Calculated properties

orthorhombic NdCoAs (Pnma) / DFT-PBE (remark: 4f levels left out) / computed Eg sampled on the k-grid (possibly larger than the full-zone gap, set to 0 when less than 0.1 eV): 0.00 eV